{"compound": "La-Au-Ga compound LaAu4Ga3", "space_group": "P4/mmm", "method": "WC", "near-Fermi-level density of states (DOS, window half-width ≈ 0.2 eV) [states/eV per atom]": 0.481}